CsIO5Pd (#74) was studied in r2SCAN+rVV10, where its calculated smallest direct band-gap energy E_g,dir equals 0.80 eV.

Within HSE06, BrO4SSc (#15) is found to have a calculated smallest direct band-gap energy E_g,dir of 5.04 eV.

DyS3Sc (#155) was studied in HSE06 (remark: 4f levels left out), where its calculated smallest direct band-gap energy E_g,dir equals 3.12 eV.

Within HSE06, CuP3Si4 (#7) is found to have a calculated smallest direct band-gap energy E_g,dir of 0.75 eV.

Within HSE06, Br5LuTeTh (#6) is found to have a calculated smallest direct band-gap energy E_g,dir of 2.29 eV.

Li2MnOS (I212121) was studied in HSE06, where its calculated smallest direct band-gap energy E_g,dir equals 3.15 eV.

Within HSE06, cadmium disulfate (CdS2O7) (#4) is found to have a calculated smallest direct band-gap energy E_g,dir of 6.34 eV.

LiNbO3-type LiOsO3 (R3c) was studied in HSE06, where its calculated smallest direct band-gap energy E_g,dir equals 2.00 eV, its mass density equals 8.35 g/cm³ and its decomposition energy ΔE_d (compound minus competing phases) equals -55 meV atom⁻¹.

Within HSE06, Ba2H6Mg (#164) is found to have a calculated smallest direct band-gap energy E_g,dir of 3.97 eV.

Within HSE06, anhydrite III (calcium sulphate) (#181) is found to have a calculated smallest direct band-gap energy E_g,dir of 7.60 eV.

Within HSE06, CaGeN2 (#33) is found to have a calculated smallest direct band-gap energy E_g,dir of 4.24 eV.

AlKTe2 (#33) was studied in HSEsol, where its calculated smallest direct band-gap energy E_g,dir equals 3.22 eV, its calculated band gap with SOC equals 2.96 eV, its mass density equals 3.75 g/cm³ and its decomposition energy ΔE_d (compound minus competing phases) equals 50 meV atom⁻¹.

Within HSE06, cesium cadmium triiodide (CsCdI3) (#166) is found to have a calculated smallest direct band-gap energy E_g,dir of 1.60 eV.

Within HSE06, ZnRu2Se4S (Pca21) is found to have a calculated smallest direct band-gap energy E_g,dir of 1.49 eV.

Within PBE, ClFYb (#129) is found to have a calculated smallest direct band-gap energy E_g,dir of 0.63 eV.

Ba2Mg(BO3)2 (R-3m) was studied in HSE06, where its calculated smallest direct band-gap energy E_g,dir equals 6.55 eV, its mass density equals 5.03 g/cm³ and its decomposition energy ΔE_d (compound minus competing phases) equals -13 meV atom⁻¹.

Within r2SCAN+U, CsCuO2 (#15) is found to have a calculated smallest direct band-gap energy E_g,dir of 1.73 eV.

MgSiTe3 (#12) was studied in HSE06, where its calculated smallest direct band-gap energy E_g,dir equals 1.50 eV.

Al2KLiSe4 (#82) was studied in HSEsol, where its calculated smallest direct band-gap energy E_g,dir equals 3.62 eV, its mass density equals 3.36 g/cm³ and its decomposition energy ΔE_d (compound minus competing phases) equals 84 meV atom⁻¹.

K2Pt (#194) was studied in HSE06, where its calculated smallest direct band-gap energy E_g,dir equals 1.96 eV.

BiLiO2 (#72) was studied in HSE06, where its calculated smallest direct band-gap energy E_g,dir equals 3.33 eV.

AlAs2Cs2K (#71) was studied in HSE06, where its calculated smallest direct band-gap energy E_g,dir equals 1.12 eV.

Within HSE06, As3Na2RbZn3 (#129) is found to have a calculated smallest direct band-gap energy E_g,dir of 1.04 eV.

Ar4CsKSe (#187) was studied in HSE06, where its calculated smallest direct band-gap energy E_g,dir equals 2.52 eV.

Within r2SCANh, B4Cd3MgO10 (#1) is found to have a calculated smallest direct band-gap energy E_g,dir of 4.20 eV and a mass density of 4.89 g/cm³.

HIO2Pb2 (#12) was studied in HSE06, where its calculated smallest direct band-gap energy E_g,dir equals 2.89 eV.

Within r2SCAN+rVV10, AgRb2Se4V (#70) (non-spin-polarized) is found to have a calculated smallest direct band-gap energy E_g,dir of 1.38 eV.

Mn2TlSbTe (I4mm) was studied in HSE06, where its calculated smallest direct band-gap energy E_g,dir equals 1.70 eV and its mass density equals 6.14 g/cm³.

Within HSE06, Ba2InNaO6 (#5) is found to have a calculated smallest direct band-gap energy E_g,dir of 4.11 eV.

phospham (PN2H) (#19) was studied in PBE, where its calculated smallest direct band-gap energy E_g,dir equals 4.92 eV.

N2O2S3 (#4) was studied in r2SCAN+rVV10, where its calculated smallest direct band-gap energy E_g,dir equals 2.26 eV.

AgBiO2 (#15) was studied in r²SCAN, where its calculated smallest direct band-gap energy E_g,dir equals 1.29 eV.